Simulation summary

cleavage of the N,N'-dimethylacetamidinate ligand from IrO(Me-amd) adsorbed on Ir(111) (both fragments remaining adsorbed), Me-amd: N,N'-dimethylacetamidinate by rev-vdW-DF2 -> breaking Ir-N bond distance at the TS 2.28 angstrom, ν_imag of the transition state (magnitude, slab frozen) 122 cm-1, Bader charge on the adsorbate in the transition state (net) -0.12 e, ZPE correction to Ea,fwd -0.02 eV